Within PBEsol on HSE06 geometries, O on N's site next to Si on B's site in h-BN (P63/mmc) (at the measured lattice, charge -1, spin 1/2, about C1 symmetry, nucleus: B with 3 N at 1.52 to 1.53 Å, 2.16 Å from the atom with the most spin) (remark: this charge is never the stable one) is found to have an isotropic ¹¹B hyperfine coupling constant of 53.6 MHz, a ¹¹B anisotropic hyperfine constant b (A∥ = a + 2b) of 7.88 MHz, a ¹¹B quadrupolar coupling constant C$_{Q}$ of 0.55 MHz and a ∫(ρ↑ − ρ↓) dV over the atom's Voronoi cell of 0.117 electrons.